compound; symmetry; functional; result
InSn2As(112) surface; I-42d; r2SCAN+rVV10; specific surface energy 0.5 J/m2
L21 Cu2ZrIn(110) surface; -; RPBE; N adsorption energy (RPBE) -1.59 eV
InSbO3; R-3; HSE06; calculated E_g (direct) 1.50 eV
Ca23SnGe4O32; Amm2; HSE06; magnetization M 0.0 μ_B/atom